Q: What does GGA-PBEsol give for ordered Sn₀.₅Si₀.₅O₂ [P2₁]?
A: The conduction-band effective mass is 0.59 m_0.